{"formula": "Pt₉Pd₂Zn", "sg": "No. 123", "case": "neutral Zn vacancy defect (Vac_Zn), periodic cell with 48 atoms", "xc": "PBEsol", "density of states within about 0.4 eV of the Fermi energy [states/eV per atom]": 1.234}